Simulation summary

## lanthanum sulfide (La₂S₃) (C2/m), (010) surface plane, 12.6 Å film
HSE06 results
ionization energy: 5.62 eV

## ordered Cd₀.₂₅Zn₀.₇₅S₀.₇₅Te₀.₂₅ (Cm)
PET-MAD-S 1.6+D3(BJ) (machine-learned potential) results
bulk modulus: 61 GPa

## ordered Sn₀.₅Si₀.₅O₂ (Cmmm), (010) surface plane, 12.9 Å film
HSE06@PBE results
conduction band minimum below the vacuum level: 5.17 eV

## YSnSbO₆ (P3̄1m)
SevenNet-0 (machine-learned potential) results
G_Hill: 51.28 GPa
Hill-averaged Young's modulus: 133.8 GPa
c11: 232.3 GPa
c12: 113.8 GPa
c13: 74.23 GPa
c33: 119.0 GPa

## Sc2Pd3Al (P-3m1), (10-10) surface, 7.8 Å film
r²SCAN results
work function φ: 3.80 eV

## Ba3Al2Ge2 (Immm), (100) surface, 4.3 Å film
GGA-PBEsol results
E_surf: 0.71 J/m^2

## Ti₂TaMo₆ intermetallic (C2/m), (010) surface plane, 19.8 Å film
HSE06 results
calculated band gap Eg: 0.00 eV

## Sc₂Zr₃Co₂ intermetallic (P1̄)
HSE06 results
density of states N(E) averaged over approximately EF ± 0.4 eV: 0.835 states/eV per atom

## V5Ni (Cmmm)
GGA-PBEsol results
density of states N(E) averaged over approximately EF ± 0.4 eV: 1.207 states/eV per atom

## D022 tantalum trialuminide (I4/mmm), point defect Ti_Al (site 1 of 2), 2.08% Ti
GGA-PBEsol results
density of states N(E) averaged over approximately EF ± 0.4 eV: 0.231 states/eV per atom

## strontium tantalum fluoride SrTaF₇ (P2₁/m), point defect Se_F (site 3 of 5), 1 in 28
DD-r2SCANH results
remark: doubtful
calculated widest DOS gap near the Fermi level EF: 5.003 eV

## yttrium cobalt iodide Y₆CoI₁₀ (P1̄), point defect Liᵢ×, 34-atom cell
GGA-PBEsol results
remark: doubtful: the moment doesn't fit the electron count, so bands are partly filled on this k-mesh
calculated widest DOS gap near the Fermi level EF: 0.448 eV
calculated gap between the highest occupied and lowest unoccupied levels: 0.000 eV

## Y₃GeTe₂ (C2/m), point defect Hf_Y (site 2 of 2), 1 in 18
r²SCAN results
energy of substitution: 2.12 eV

## LaNiCuSi2 (I-4m2), (100) surface, 8.2 Å film
HSE06 results
density of states N(E) averaged over approximately EF ± 0.2 eV: 0.561 states/eV per atom

## Y3Ag8 (C2/m), (001) surface, 10.9 Å film
r²SCAN results
calculated band gap Eg: 0.00 eV

## SrZrO3 (Pnma), Ag substituting for Zr, 1 in 8
r²SCAN results
unit-cell edge length a: 5.834 Å
b: 8.163 Å
unit-cell parameter c: 5.794 Å
mean distance between the dopant and its 6 nearest neighbours: 2.093 Å
per-atom volume change ΔV/V0: -0.648 %